Calculated properties

Ti2NiAl4Si (Pmmm), spin-orbit: if heavy | r²SCAN | r2SCAN electron-phonon resistivity at 300 K in the lowest-resistivity direction, including any SOC correction 11.88 μΩ-cm | ratio of worst-direction to best-direction resistivity in r2SCAN, after any SOC correction 2.24 | ρph(77 K) from Ziman's formula (r2SCAN, with any SOC correction) 1.87 μΩ-cm | d ln ρe-ph/dT at T = 300 K (r2SCAN, SOC-corrected where applicable) 0.396 % per K | electron transport relaxation time τtr at 300 K (Drude model, r2SCAN, incl. any SOC correction) 17.2 fs | r2SCAN plasma energy including any spin-orbit correction 4.00 eV